DFT results

formula; space group; theory; result
Cu2Zn(SO3)2·2H2O; P2_1/c; r²SCAN shifted to the HSE06 gap; "refractive index at 589 nm (at 52° from c) 1.78; refractive index at 589 nm (at 19° from a) 1.79; refractive index at 589 nm (along b) 1.86"
Na2LiTaS4; P-42m; r²SCAN+rVV10 shifted to the HSE06 gap; "refractive index at 589 nm (across c) 1.81; refractive index at 589 nm (along c) 1.85"